Task: estimate the r2SCAN+rVV10 result for a surface O atom (bonded to Si, and to Zr of the adsorbate; 0.3 Å below the adsorbate-free surface's top heavy atom) beside the adsorbed product of the step O-Zr(C5H5)(NMe2)2* → O-ZrH(C5H5)(NMe2)* + MeN=CH2 (earlier: ZrCp(NMe2)3 binds at O-H and loses NMe2 as HNMe2) on α-cristobalite SiO2(101) with 4.9 single silanols per nm² (coverage 0.61 per nm²) (remark: the product may have lower forms).
Answer: oxygen–silicon bond length 1.61 Å and distance from surface O to the bonded Zr atom of the adsorbate 1.98 Å